Simulation summary

We ran PBEsol on HSE06 geometries on the (As_{Si} + Be_{Si}) complex in 4H-SiC (4H polytype, charge 0, spin 1/2, on the hexagonal site of Si and the quasi-cubic site of Si, about C1 symmetry, nucleus: Si with 4 C at 1.86 to 1.90 Å, 1.86 Å from the atom with the most spin, the 2nd highest in isotropic coupling's size of 3 such) (remark: the isotropic part lacks core polarization) and found that its ²⁹Si isotropic hyperfine coupling constant is 17.0 MHz and its anisotropic ²⁹Si hyperfine constant b (A∥ = a + 2b) is 0.28 MHz. When Pb on Si's site in beta-Si3N4 (P63/m) (charge -1, spin 1/2, about Cs symmetry, nucleus: Si with 4 N at 1.70 to 1.73 Å, 5.89 Å from the atom with the most spin, mean of 2 alike) is calculated with DD-PBE0 on HSE06 geometries (remark: this charge is never the stable one; the isotropic part lacks core polarization), the ²⁹Si isotropic hyperfine coupling constant is -9.37 MHz and the anisotropic ²⁹Si hyperfine constant b (A∥ = a + 2b) is -0.47 MHz. We ran r²SCAN on HSE06 geometries on Sb on Si's site next to Te on Si's site in diamond cubic Si (Fd-3m) (charge 0, spin 1/2, about C3v symmetry, nucleus: Si with 4 Si at 2.34 to 2.36 Å, 5.75 Å from the atom with the most spin, mean of 3 alike) (remark: the cell is far too small for this state; the isotropic part lacks core polarization) and found that its ²⁹Si isotropic hyperfine coupling constant is -20.8 MHz and its anisotropic ²⁹Si hyperfine constant b (A∥ = a + 2b) is -0.36 MHz. When the (Sn_{Ge} + Va_{Si}) complex in zinc-blende Si0.5Ge0.5 (an ordered alloy, charge -1, spin 1/2, about Cs symmetry, nucleus: Si with 3 Ge at 2.39 to 2.45 Å and 1 Sn at 2.73 Å, 4.29 Å from the atom with the most spin, mean of 2 alike) is calculated with DFT-HSE06 (remark: sensitive to the k-mesh; the isotropic part lacks core polarization), the ²⁹Si isotropic hyperfine coupling constant is -75.1 MHz and the anisotropic ²⁹Si hyperfine constant b (A∥ = a + 2b) is -10.4 MHz. When the (Hf_{Si} + Mg_{Si}) complex in quartz (SiO2) (P3221, no. 154) (charge -1, spin 1/2, about C1 symmetry, nucleus: Si with 4 O at 1.58 to 1.62 Å, 4.99 Å from the atom with the most spin) is calculated with DFT-HSE06 (remark: HSE06, which gave the structure, may spread the hole too far; the isotropic part lacks core polarization), the ²⁹Si isotropic hyperfine coupling constant is -0.64 MHz and the anisotropic ²⁹Si hyperfine constant b (A∥ = a + 2b) is -0.23 MHz. When the (Si_{Al} + Zr_{Al}) complex in α-Al2O3 (R-3c, no. 167) (charge -1, spin 1/2, about C1 symmetry, nucleus: Si with 3 O at 1.74 to 1.76 Å, part of the defect, 2.5 Å from the atom with the most spin) is calculated with PBEsol on HSE06 geometries (remark: this charge is never the stable one; the isotropic part lacks core polarization), the ²⁹Si isotropic hyperfine coupling constant is 68.2 MHz and the anisotropic ²⁹Si hyperfine constant b (A∥ = a + 2b) is -1.60 MHz. When the (F_{O} + P_{Si}) complex in sinoite (Si2N2O) (charge -1, spin 1/2, about C1 symmetry, nucleus: Si with 1 O at 1.63 Å and 3 N at 1.70 to 1.73 Å, 4.7 Å from the atom with the most spin) is calculated with PBEsol on HSE06 geometries (remark: this charge is never the stable one; the isotropic part lacks core polarization), the ²⁹Si isotropic hyperfine coupling constant is -53.6 MHz and the anisotropic ²⁹Si hyperfine constant b (A∥ = a + 2b) is -2.38 MHz.